compound	case	functional	remark	quadrupole coupling C_Q of ¹⁷O [MHz]
amorphous InGaZnO4	O atom (bonded to 3 In; 3.58 Å from the defect) at interstitial H (charge +1; as a hydroxyl; nearest metals Ga at 2.5 Å, In at 2.6 Å, In at 2.8 Å, Zn at 2.8 Å and Ga at 2.8 Å)	HSE06 on r2SCAN geometries	such values missed their lab check; a learned potential made the glass	5.44